Simulation summary

r²SCAN predicts that MnCoAs2 [P-3m1, trigonal] has a width of hyperbolic range of 0.00 eV and a mean interband ε2 from 800 to 2500 nm of 28.
r²SCAN gives V6Mo5Ni [Immm, orthorhombic] a width of hyperbolic range of 0.00 eV and a mean interband ε2 from 800 to 2500 nm of 79.
r²SCAN gives Mg9ZnGa2 [P4/mmm] a width of hyperbolic range of 0.00 eV and a mean interband ε2 from 800 to 2500 nm of 50.
r²SCAN predicts that CaAu3Zn2 [Cmcm, orthorhombic] has a width of hyperbolic range of 0.00 eV and a mean interband ε2 from 800 to 2500 nm of 39.
r²SCAN predicts that Ca2ZnIn3 [Pmm2] has a width of hyperbolic range of 0.41 eV and a mean interband ε2 from 800 to 2500 nm of 14.
r²SCAN gives Y5AgS4 [C2/m, monoclinic] a width of hyperbolic range of 0.00 eV and a mean interband ε2 from 800 to 2500 nm of 30.
r²SCAN gives Nd7Pt3 [P6_3mc, hexagonal] a width of hyperbolic range of 0.00 eV and a mean interband ε2 from 800 to 2500 nm of 48.
r²SCAN predicts that Ti6GeTe2 [P-62m, hexagonal] has a width of hyperbolic range of 0.00 eV and a mean interband ε2 from 800 to 2500 nm of 41.
r²SCAN predicts that Zn5Ga [Amm2] has a width of hyperbolic range of 0.00 eV and a mean interband ε2 from 800 to 2500 nm of 47.
r²SCAN predicts that LaAu2Ga3 [P6/mmm, hexagonal] has a width of hyperbolic range of 0.00 eV and a mean interband ε2 from 800 to 2500 nm of 33.
r²SCAN gives Ca2Zn2Al [Immm, orthorhombic] a width of hyperbolic range of 0.00 eV and a mean interband ε2 from 800 to 2500 nm of 36.
r²SCAN predicts that Cu5In [P4/mmm, tetragonal] has a width of hyperbolic range of 0.00 eV and a mean interband ε2 from 800 to 2500 nm of 19.
r²SCAN predicts that Y2PdSn6 [Cmmm] has a width of hyperbolic range of 0.00 eV and a mean interband ε2 from 800 to 2500 nm of 41.
r2SCAN+rVV10 predicts that InSb4Te7 [P-3m1, trigonal] has a width of hyperbolic range of 0.00 eV and a mean interband ε2 from 800 to 2500 nm of 36.
r²SCAN gives LaCuSn2 [Cmcm] a width of hyperbolic range of 0.00 eV and a mean interband ε2 from 800 to 2500 nm of 38.
r²SCAN predicts that Y3IrPd2 [Cmmm, orthorhombic] has a width of hyperbolic range of 0.00 eV and a mean interband ε2 from 800 to 2500 nm of 22.
r²SCAN gives PrGa2Al2 [I4/mmm, tetragonal] a width of hyperbolic range of 0.00 eV and a mean interband ε2 from 800 to 2500 nm of 35.
r²SCAN gives La2Co4GaAl [P-3m1, trigonal] a width of hyperbolic range of 0.00 eV and a mean interband ε2 from 800 to 2500 nm of 34.
r²SCAN gives Ni4ZnIn [C2/m] a width of hyperbolic range of 0.00 eV and a mean interband ε2 from 800 to 2500 nm of 32.
r²SCAN gives Sc4NiCu2Ag [R-3m, rhombohedral] a width of hyperbolic range of 0.00 eV and a mean interband ε2 from 800 to 2500 nm of 16.
r²SCAN gives V2Mo3Cr [Cmmm, orthorhombic] a width of hyperbolic range of 0.00 eV and a mean interband ε2 from 800 to 2500 nm of 38.
r²SCAN predicts that Ga5Al [I4/mcm, tetragonal] has a width of hyperbolic range of 0.00 eV and a mean interband ε2 from 800 to 2500 nm of 98.
r²SCAN predicts that CaLa8Co2 [C2/m, monoclinic] has a width of hyperbolic range of 0.00 eV and a mean interband ε2 from 800 to 2500 nm of 45.
r²SCAN predicts that L11 PtAg has a width of hyperbolic range of 0.00 eV and a mean interband ε2 from 800 to 2500 nm of 24.